First-principles data

r2SCAN+rVV10 gives double-layer MoSSe with AbA BcB stacking order and S-terminated outer surfaces (planes S, Mo, Se, Se, Mo, S) (stacking listed bottom to top, anions in uppercase, under an out-of-plane electric field D/ε0, positive pointing up, fixed atomic positions, step = top minus bottom vacuum potential, excluding the drop of the applied field itself) (remark: not checked against measurements) a ΔV at D/ε_0 = -2 V/nm of -2169.3 mV, a ΔV at D/ε_0 = -1 V/nm of -1102.5 mV, a ΔV at D/ε_0 = -0.4 V/nm of -462.8 mV, a ΔV at D/ε_0 = 0 V/nm of -36.1 mV, a ΔV at D/ε_0 = 0.4 V/nm of 390.5 mV and a ΔV at D/ε_0 = 1 V/nm of 1030.1 mV.
HSE06 on r2SCAN+rVV10 geometries predicts that a 3-layer stack of H-MoTe2 in AbA BcB CaC stacking (stacking listed bottom to top, anions in uppercase, under an out-of-plane electric field D/ε0, positive pointing up, fixed atomic positions, step = top minus bottom vacuum potential, excluding the drop of the applied field itself) (remark: not checked against measurements) has a ΔV at D/ε_0 = -2 V/nm of -3851.2 mV, a ΔV at D/ε_0 = 0 V/nm of -103.7 mV and a ΔV at D/ε_0 = 2 V/nm of 3643.0 mV.
HSE06 on r2SCAN+rVV10 geometries gives a van der Waals stack of 4 WSe2 monolayers arranged as AbA/BcB/AbA/BcB (stacking listed bottom to top, anions in uppercase, under an out-of-plane electric field D/ε0, positive pointing up, fixed atomic positions, step = top minus bottom vacuum potential, excluding the drop of the applied field itself) (remark: not checked against measurements) a ΔV at D/ε_0 = -2 V/nm of -4448.5 mV, a ΔV at D/ε_0 = 0 V/nm of -44.2 mV and a ΔV at D/ε_0 = 2 V/nm of 4359.9 mV.